DFT results

a 6-atom Cu nanocluster on a single-layer 1T-PtSe2 nanosheet (lowest-energy isomer identified, without surface reaction) was studied in r2SCAN+rVV10 (remark: this method missed its lab check; rests on an intact structure that is metastable against reacting with the surface), where its E_3 + E_3 − EN (adsorbed clusters, N the total number of atoms) equals 2.16 eV.

Within rev-vdW-DF2, In 6-atom cluster on α-cristobalite SiO2(101) with 4.9 F per square nanometre (lowest-energy isomer identified, without surface reaction) (remark: the same calculation in r2SCAN+rVV10 missed its lab check; rests on an intact structure that is metastable against reacting with the surface) is found to have an E_3 + E_3 − EN (adsorbed clusters, N the total number of atoms) of 2.94 eV.

monolayer MoS2 with an adsorbed Rh_6 cluster (lowest-energy isomer identified, without surface reaction) was studied in r2SCAN+rVV10 (remark: this method missed its lab check; rests on an intact structure that is metastable against reacting with the surface), where its E_3 + E_3 − EN (adsorbed clusters, N the total number of atoms) equals 1.83 eV.

Within r2SCAN+rVV10, Pd 6-atom cluster on the bare (001) face of tetragonal W2N (β-Mo2N-type) (lowest-energy isomer identified, without surface reaction) (remark: this method missed its lab check; rests on an intact structure that is metastable against reacting with the surface; the slab's magnetism may be an artefact; the surface is metastable, as it has a lower form; the flat form isn't level) is found to have an E_3 + E_3 − EN (adsorbed clusters, N the total number of atoms) of 0.70 eV.

Within r2SCAN+rVV10, a 6-atom Ru cluster on the β-Si3N4(10-10) surface terminated by 4.5 NH2 and 4.5 NH per nm² (lowest-energy isomer identified, without surface reaction) (remark: this method missed its lab check; rests on an intact structure that is metastable against reacting with the surface) is found to have an E_3 + E_3 − EN (adsorbed clusters, N the total number of atoms) of 5.16 eV.